Computed values

SrS3 [Aea2], (010) surface, 16.1 Å film / PBEsol / ionisation energy 4.99 eV
zirconium disulfide, isolated sheet / PBEsol / ionisation energy 6.38 eV
Ge5Si [P21/m], (001) surface, 9.7 Å film, hydrogen-capped / r2SCAN / ionisation energy 4.58 eV
(010) monoclinic ordered Tl2S0.5Se0.5 surface [C2/m], 8.7 Å slab / HSE06 / ionisation energy 4.09 eV
trigonal yttrium copper sulfide (YCuS2) [P3m1], (11-20)-oriented surface, 3.9 Å slab / PBEsol / ionisation energy 4.90 eV
HgZn2Se3 [Cc], (010) surface, 18.5 Å film / r2SCAN+rVV10 / ionisation energy 5.80 eV
monoclinic CdClI [P21/m], isolated sheet, 1-layer / PBEsol+D3 / ionisation energy 6.46 eV
PbSnSSe [R3m], (11-20) surface, 8.4 Å film / PBEsol (remark: doubtful: the cells may differ in a second way, such as a distortion that only some of them made, so their differences needn't come from the stated change) / ionisation energy 4.38 eV